Simulation summary

- InGaZnO4 (amorphous, low density, 4.75 g/cm³), O atom (neighbours Ga at 1.86 Å (which has 4 O), Zn at 2.00 Å (3 O), Zn at 2.06 Å (4 O), In at 2.32 Å (6 O)), pristine, quenched model 8: LAK ΔSCF on r2SCAN geometries (remark: not checked against measurements; a learned potential made the glass) EB(O 1s) − ⟨EB(O 1s, defect-free film)⟩ -0.15 eV